DFT results

compound & symmetry & method & r2SCAN-calculated gap in the absence of spin-orbit effects [eV] \\
\hline
monoclinic Na$_2$La(CO$_3$)(PO$_4$) & P2$_1$/m, no. 11 & r2SCAN & 4.54 \\
monoclinic C$_{12}$H$_{12}$N$_2$O$_4$ & Cc, no. 9 & r2SCAN & 3.65 \\
TlY(CO3)2 & C2/c & r2SCAN & 4.79 \\
monoclinic C$_5$H$_6$BrNO$_4$S & P2$_1$/c, no. 14 & r2SCAN & 3.16 \\